| formula | case | theory | remark | work function change upon coating [eV] |
|---|---|---|---|---|
| clean Ta(110) | ordered monolayer of the alcohol C10H5F17O (R-OH → RO* + ½ H2, R = 1H,1H,2H,2H-perfluorodecyl), grafting density 3.26 molecules/nm², 1 per simulation cell | optB88-vdW on rev-vdW-DF2 geometries | this kind of calculation missed its lab check; such changes were mostly too negative; noisy by about 0.05 eV | 0.00 |
| clean Pd(111) | ordered monolayer of the thiol C12H26S (R-SH → RS* + ½ H2, R = dodecyl), grafting density 3.81 molecules/nm², 1 per simulation cell | rev-vdW-DF2 | this kind of calculation missed its lab check; r2SCAN+rVV10's magnetism here may be an artefact; such changes were mostly too negative | -1.61 |